RhAlF6 in R-3, #148 | SCAN+rVV10 (remark: doubtful) | hole effective mass (harmonic mean over directions): 5.798 m_e
InGaAlP3 in Imm2 | LMBJ | hole effective mass (harmonic mean over directions): 0.335 m_e
RbKAg2Se2 in P4mm, #99 | r²SCAN | hole effective mass (harmonic mean over directions): 0.862 m_e
B7P2As3Sb2 in R3m, #160 | r²SCAN | hole effective mass (harmonic mean over directions): 0.288 m_e
AlAsGeSe in P3m1, #156 | rVV10 | hole effective mass (harmonic mean over directions): 0.238 m_e | G_H: 19.34 GPa | VRH-averaged elastic modulus E: 48.55 GPa | C11: 99.90 GPa | C12: 23.66 GPa
Na2AcLuTe4 in P2/m, #10 | r²SCAN | hole effective mass (harmonic mean over directions): 0.429 m_e
K2ThSnS4 in P2/m, #10 | r2SCAN+D3(BJ)-ATM | hole effective mass (harmonic mean over directions): 0.602 m_e
CuSCO3F3 in R-3 | r2SCAN+rVV10 | hole effective mass (harmonic mean over directions): 5.439 m_e
Ag2POF5 in Imm2 | SG4 (remark: doubtful) | hole effective mass (harmonic mean over directions): 8.690 m_e
MgZn3SeTe2S in Pm | WC | hole effective mass (harmonic mean over directions): 0.237 m_e
Lu2GeMoO8 in I-4, #82 | HSE (remark: doubtful) | hole effective mass (harmonic mean over directions): 3.803 m_e
Bi3AsSe3Te3 in R3m | r2SCAN+rVV10 | hole effective mass (harmonic mean over directions): 0.247 m_e
Be2Si2Bi3Sb in C2, #5 | HISS+SOC | hole effective mass (harmonic mean over directions): 0.107 m_e | enthalpy of mixing ΔH_mix from the I-42d end members BeSiSb2 and BeSiBi2: 1.544 meV/atom
Na2AuCl in Fm-3m, #225 | r²SCAN | hole effective mass (harmonic mean over directions): 0.478 m_e
ZrTi2Pd3Si3 in P3m1, #156 | r²SCAN | hole effective mass (harmonic mean over directions): 0.751 m_e
MgCdZnO3 in R3m, #160 | r2SCAN+rVV10 | hole effective mass (harmonic mean over directions): 0.808 m_e
AgCdICl2 in Cm, #8 | GGA-PBEsol (remark: doubtful) | hole effective mass (harmonic mean over directions): 0.823 m_e
ScBrI2 in C2/m, #12 | DFT-LDA (remark: doubtful) | hole effective mass (harmonic mean over directions): 0.616 m_e
MgBeHg2Te4 in I-42m, #121 | DFT-LDA | hole effective mass (harmonic mean over directions): 0.117 m_e
CuCNTe in R3m | r²SCAN | hole effective mass (harmonic mean over directions): 0.348 m_e | G_H: 14.17 GPa | VRH-averaged elastic modulus E: 38.01 GPa | C11: 50.37 GPa | C12: 25.41 GPa
MgCdSi2P4 in I-4, #82 | GGA-PBEsol | hole effective mass (harmonic mean over directions): 0.343 m_e | G_H: 36.23 GPa | VRH-averaged elastic modulus E: 94.35 GPa | C11: 121.0 GPa | C12: 58.90 GPa
MgCdO2 in I-42d, #122 | GGA-PBEsol | hole effective mass (harmonic mean over directions): 0.813 m_e | G_H: 29.85 GPa | VRH-averaged elastic modulus E: 82.22 GPa | energy per atom referenced to the R-3m structure: 48.28 meV/atom | ν_H: 0.377
In2GaAl2Sb5 in I-4m2, #119 | r²SCAN | hole effective mass (harmonic mean over directions): 0.109 m_e
Ca2MgTeO6 in C2/m, #12 | r2SCAN+D3(BJ)-ATM (remark: doubtful) | hole effective mass (harmonic mean over directions): 1.786 m_e